Calculated properties

With r²SCAN+rVV10 shifted to the HSE06 gap, we obtain for C₁₅H₁₃ClO₅ (P-1) a photon energy hν at the 1 per micron onset of direct absorption of 3.25 eV, a calculated absorption onset relative to the band gap of 0.04 eV, a photon energy hν at the 10 per micron onset of direct absorption of 3.32 eV, an optical absorption coefficient for vertical transitions at a wavelength of 589 nm of 0.00 per μm and an ideal solar conversion efficiency of a 0.5 micron thick PV cell without phonon-assisted absorption of 2.3 %. With r²SCAN+U+rVV10 shifted to the HSE06 gap, we obtain for Rb2CoCl4 (Pnma) a photon energy hν at the 1 per micron onset of direct absorption of 4.64 eV, a calculated absorption onset relative to the band gap of 0.09 eV, a photon energy hν at the 10 per micron onset of direct absorption of 4.88 eV, an optical absorption coefficient for vertical transitions at a wavelength of 589 nm of 0.00 per μm and an ideal solar conversion efficiency of a 0.5 micron thick PV cell without phonon-assisted absorption of 0.0 %. With r²SCAN shifted to the HSE06 gap, we obtain for Pb₂BaCs₃F₉ (P-3m1) a photon energy hν at the 1 per micron onset of direct absorption of 5.12 eV, a calculated absorption onset relative to the band gap of 0.05 eV, a photon energy hν at the 10 per micron onset of direct absorption of 5.36 eV, an optical absorption coefficient for vertical transitions at a wavelength of 589 nm of 0.00 per μm and an ideal solar conversion efficiency of a 0.5 micron thick PV cell without phonon-assisted absorption of 0.0 %. Calculations on RbTl(SO4)2 (R32) with r²SCAN shifted to the HSE06 gap yield a photon energy hν at the 1 per micron onset of direct absorption of 4.13 eV, a calculated absorption onset relative to the band gap of 0.23 eV, a photon energy hν at the 10 per micron onset of direct absorption of 4.30 eV, an optical absorption coefficient for vertical transitions at a wavelength of 589 nm of 0.00 per μm and an ideal solar conversion efficiency of a 0.5 micron thick PV cell without phonon-assisted absorption of 0.0 %. Calculations on La2ZnPdO6 (R-3) with r²SCAN shifted to the HSE06 gap yield a photon energy hν at the 1 per micron onset of direct absorption of 3.33 eV, a calculated absorption onset relative to the band gap of 0.28 eV, a photon energy hν at the 10 per micron onset of direct absorption of 3.61 eV, an optical absorption coefficient for vertical transitions at a wavelength of 589 nm of 0.00 per μm and an ideal solar conversion efficiency of a 0.5 micron thick PV cell without phonon-assisted absorption of 2.2 %. With r²SCAN shifted to the HSE06 gap, we obtain for AlPO4 (P6222) a photon energy hν at the 1 per micron onset of direct absorption of 9.18 eV, a calculated absorption onset relative to the band gap of 1.75 eV, a photon energy hν at the 10 per micron onset of direct absorption of 9.58 eV, an optical absorption coefficient for vertical transitions at a wavelength of 589 nm of 0.00 per μm and an ideal solar conversion efficiency of a 0.5 micron thick PV cell without phonon-assisted absorption of 0.0 %. Calculations on K6HgF8 (R-3) with r²SCAN shifted to the HSE06 gap yield a photon energy hν at the 1 per micron onset of direct absorption of 5.69 eV, a calculated absorption onset relative to the band gap of 0.33 eV, a photon energy hν at the 10 per micron onset of direct absorption of 6.87 eV, an optical absorption coefficient for vertical transitions at a wavelength of 589 nm of 0.00 per μm and an ideal solar conversion efficiency of a 0.5 micron thick PV cell without phonon-assisted absorption of 0.0 %. With r²SCAN shifted to the HSE06 gap, we obtain for LiK₂SbO₄ (I-4) a photon energy hν at the 1 per micron onset of direct absorption of 4.68 eV, a calculated absorption onset relative to the band gap of 0.02 eV, a photon energy hν at the 10 per micron onset of direct absorption of 5.11 eV, an optical absorption coefficient for vertical transitions at a wavelength of 589 nm of 0.00 per μm and an ideal solar conversion efficiency of a 0.5 micron thick PV cell without phonon-assisted absorption of 0.0 %. Calculations on Ga₂CaBr₄ (C2/m) with r²SCAN+rVV10 shifted to the HSE06 gap yield a photon energy hν at the 1 per micron onset of direct absorption of 2.88 eV, a calculated absorption onset relative to the band gap of 0.01 eV, a photon energy hν at the 10 per micron onset of direct absorption of 3.16 eV, an optical absorption coefficient for vertical transitions at a wavelength of 589 nm of 0.00 per μm and an ideal solar conversion efficiency of a 0.5 micron thick PV cell without phonon-assisted absorption of 6.0 %. With r²SCAN+U shifted to the HSE06 gap, we obtain for InGaCr2O6 (R3) a photon energy hν at the 1 per micron onset of direct absorption of 4.37 eV, a calculated absorption onset relative to the band gap of 0.31 eV, a photon energy hν at the 10 per micron onset of direct absorption of 4.68 eV, an optical absorption coefficient for vertical transitions at a wavelength of 589 nm of 0.00 per μm and an ideal solar conversion efficiency of a 0.5 micron thick PV cell without phonon-assisted absorption of 0.0 %. Calculations on Ag₂SrF₈ (I422) with r²SCAN shifted to the HSE06 gap yield a photon energy hν at the 1 per micron onset of direct absorption of 3.91 eV, a calculated absorption onset relative to the band gap of 0.31 eV, a photon energy hν at the 10 per micron onset of direct absorption of 4.31 eV, an optical absorption coefficient for vertical transitions at a wavelength of 589 nm of 0.00 per μm and an ideal solar conversion efficiency of a 0.5 micron thick PV cell without phonon-assisted absorption of 0.1 %. With r²SCAN shifted to the HSE06 gap, we obtain for Cs2LiNd(BO3)2 (Pbcm) (remark: 4f levels left out) a photon energy hν at the 1 per micron onset of direct absorption of 6.82 eV, a calculated absorption onset relative to the band gap of 0.48 eV, a photon energy hν at the 10 per micron onset of direct absorption of 7.29 eV, an optical absorption coefficient for vertical transitions at a wavelength of 589 nm of 0.00 per μm and an ideal solar conversion efficiency of a 0.5 micron thick PV cell without phonon-assisted absorption of 0.0 %.